| Compound | Symmetry | Theory | Remark | Heat of formation [eV per atom] |
|---|---|---|---|---|
| Pd₂Yb | Fd3̄m, No. 227 | r2SCAN | doubtful: two programs disagree under PBEsol | -0.93 |
| C₁₂H₁₀Cl₂ZnN₂O₄ | P1̄, No. 2 | MACE-MPA-0+D3(BJ) (machine-learned potential) | doubtful: it relaxed to a cell whose proportions differ from the given one's by over 8% | -0.51 |
| PbSnBeSe3 | P21/m | SevenNet-0 (machine-learned potential) | - | -0.54 |
| Re2Co2Pd2GaAl | P-4m2 | HSE06 | doubtful | -0.04 |
| Co₅Mo | Cmmm, No. 65 | SOGGA | doubtful: it includes the strain energy of another functional's geometry | 0.03 |
| Mn₃MgSeSTe₂ | Cm, No. 8 | BLYP | doubtful: it includes the strain energy of another functional's geometry | -0.62 |
| MnMo₂Ti | F4̄3m, No. 216 | PET-OMat-S (machine-learned potential) | - | -0.13 |
| AlGdH₆ | R3̄m, No. 166 | HSE06 | doubtful: it includes the strain energy of another functional's geometry | -0.32 |
| W₃ZrSi₂ | Fmm2, No. 42 | AM05 | doubtful: it includes the strain energy of another functional's geometry | -0.33 |
| ordered MoS₀.₅Te₁.₅ | Pm, No. 6 | optPBE-vdW | doubtful: it includes the strain energy of another functional's geometry | -0.40 |
| RhCo₄Ti₃ | R3̄m, No. 166 | PBEsol | - | -0.41 |
| Re₃NbSe₆Te₂ | P3m1, No. 156 | HSE06+D3(BJ) | doubtful: it includes the strain energy of another functional's geometry | -0.25 |
| Al₃CuCo | I4mm, No. 107 | PET-OMat-S (machine-learned potential) | doubtful: it relaxed to a cell whose proportions differ from the given one's by over 8% | -0.29 |
| Ni₄CaSr₃O₈ | Pm, No. 6 | PBEsol | doubtful | -1.76 |
| In2ScAlO6 | C2/m | HSE06 | - | -2.41 |
| CrSbBi | C2/m, No. 12 | r2SCAN+rVV10 | - | 0.27 |